Simulation summary

Q: What does r2SCAN+rVV10 give for a BiSn2In(102) slab (Pmmn, #59)?
A: The surface energy γ is 0.50 J/m2.

Q: What does r²SCAN give for the (221) surface of B2 CoGa (Pm-3m)?
A: The surface energy γ is 1.84 J/m2.

Q: What does r²SCAN give for a Mn3Si4(110) slab (I4/mmm, #139)?
A: The surface energy γ is 1.34 J/m2.

Task: estimate the r²SCAN result for a Ga2BaO3S(010) slab (Imm2, #44).
Answer: surface energy γ 0.73 J/m2

Task: estimate the r²SCAN result for an indium monosulfide(100) slab (Pnnm, #58) (remark: perhaps lowered by a distortion).
Answer: surface energy γ 0.45 J/m2

Q: What does r2SCAN+rVV10 give for a Ba4O3(01-18) slab (R-3m, #166)?
A: The surface energy γ is 0.43 J/m2.

Q: What does r²SCAN give for a CaSr5O6(131) slab (C2/m, #12)?
A: The surface energy γ is 0.63 J/m2.

Task: estimate the r²SCAN result for the (210) surface of AlGe (P21/c).
Answer: surface energy γ 0.72 J/m2